First-principles data

We ran DFT (PBEsol) on trigonal Cd$_{6}$Se$_{5}$Te in P31m and found that its elastic stiffness coefficient c$_{13}$ is 36.34 GPa, its elastic stiffness coefficient c$_{33}$ is 81.73 GPa, its elastic stiffness coefficient c$_{44}$ is 12.74 GPa, its polycrystalline Poisson's ratio ν (Hill average) is 0.366, its longitudinal sound velocity v$_{l}$ (polycrystalline) is 3.510 km/s and its transverse wave speed c$_{T}$ in a polycrystalline solid is 1.613 km/s. We ran r2SCAN meta-GGA on Fe6Pt2PdNi in P4mm and found that its elastic stiffness coefficient c$_{13}$ is 165.5 GPa, its elastic stiffness coefficient c$_{33}$ is 219.9 GPa, its elastic stiffness coefficient c$_{44}$ is 89.05 GPa, its largest single-site spin moment (m$_{max}$) is 3.299 Bohr magnetons and its polycrystalline Poisson's ratio ν (Hill average) is 0.373.